First-principles data

Q: What does r²SCAN with HSE06 band edges give for diamond(100) with a VRh overlayer (remark: this method failed its lab check)?
A: The Φ_Bn is 3.94 eV and the Φ_Bp is 1.35 eV.

Q: What does r²SCAN with HSE06 band edges give for LaPt5 on 3C-SiC(001) (remark: this method failed its lab check)?
A: The Φ_Bn is 0.66 eV and the Φ_Bp is 1.57 eV.